Task: estimate the DFT (LDA) result for SnGe3 (Imm2).
Answer: density of states within about 0.2 eV of the Fermi level 0.044 states/eV per atom

Task: estimate the DFT-r2SCAN result for the (1 0 0) surface of tetragonal CdK2GeSe4 (I-42m) (11.9 Å thin film).
Answer: surface energy 0.2 J/m2

Task: estimate the DFT-PBEsol result for tetragonal Y5SiSe4 (I4/m).
Answer: theoretical band gap 0.0 eV

Task: estimate the DFT-r2SCAN result for hexagonal Co5Ir (P-62m).
Answer: formation energy 0.0 eV/atom

Task: estimate the r²SCAN+D3(BJ)+SOC result for the neutral niobium vacancy (V(Nb)) in hexagonal AlAuNb (P-6m2) (36-atom supercell, referenced to the pure elements) (remark: doubtful: it includes the strain energy of another functional's geometry).
Answer: formation energy 1.4 eV

Task: estimate the DFT-HSE06 result for a substitutional platinum impurity at the palladium site (Pt(Pd)) (next to 12 Pd) in rhombohedral Pd4W (R-3m) (1 in every 28 substituted).
Answer: density of states within about 0.4 eV of the Fermi level 0.786 states/eV per atom

Q: What does r²SCAN+D3(BJ)-ATM give for a sheet of BiSb2GaTe6 (Cm) (1 layer)?
A: The formation energy is -0.1 eV/atom.

Q: What does BEEF-vdW give for monoclinic ZnCdGe2O6 (C2/c) (remark: doubtful: it includes the strain energy of another functional's geometry)?
A: The formation energy is -1.5 eV/atom.

Q: What does DFT-PBEsol give for orthorhombic Co4Ir2AlTi (Pmm2)?
A: The lattice constant a is 3.657 Å, the lattice constant b is 3.703 Å, the lattice constant c is 7.072 Å, the density is 12.05 g/cm³, the mean distance to the nearest neighbour is 2.492 Å and the mean distance from Al to its 12 nearest neighbours is 2.530 Å.

Task: estimate the rev-vdW-DF2 result for monoclinic Al12Cu4IrAgPt2 (Cm).
Answer: density of states within about 0.4 eV of the Fermi level 0.196 states/eV per atom

Task: estimate the DFT-PBEsol result for orthorhombic GaZn2AgSe4 (Fmm2).
Answer: electron effective mass 0.07 m_e

Task: estimate the DFT-HSE06 result for the (0 0 1) surface of rock-salt plutonium monoantimonide (12.3 Å thin film).
Answer: magnetic moment 2.5 μB/atom